Crystal & Space group & Functional & Remark & Highest zone-center phonon [cm-1] \\
\hline
SnPd₂Lu₂Li₂Si & R3m, No. 160 & PET-OMat-S (machine-learned potential) & without LO-TO splitting & 387 \\
Mo2RhNi8 & C2/m & DFT-PBEsol & without LO-TO splitting & 274 \\
RuCaSr₂O₆ & I4/m, No. 87 & DFT-HSE06 & without LO-TO splitting & 780 \\
HfNbSnS6 & R3 & rVV10 & without LO-TO splitting & 338 \\
Ag₂B & P6₃/mmc, No. 194 & DFT-PBEsol & without LO-TO splitting & 458 \\
GaAuS₂ & I4̄2d, No. 122 & DFT-PBEsol & without LO-TO splitting & 346 \\
PdTl₂F₃Br & Amm2, No. 38 & SevenNet-l3i5 (machine-learned potential) & without LO-TO splitting & 435 \\
Cu5Zn4In & P4/mmm & MACE-MPA-0 (machine-learned potential) & without LO-TO splitting & 183 \\
CoW₅Ti₆ & Immm, No. 71 & SevenNet-l3i5 (machine-learned potential) & without LO-TO splitting & 251 \\
Ni₄Ti₃Mg & R3̄m, No. 166 & SevenNet-0 (machine-learned potential) & without LO-TO splitting & 276 \\
GaRhSrO₆ & P312, No. 149 & PET-OMat-S (machine-learned potential) & without LO-TO splitting & 594 \\
TiAlV2Pd12 & I4/mmm & MACE-MPA-0 (machine-learned potential) & without LO-TO splitting & 235 \\